W on Si's site in 3C-SiC in F-43m was studied in DFT-HSE06, where its highest stable charge state equals 2 e and its lowest thermodynamically stable charge state equals 0.00 e.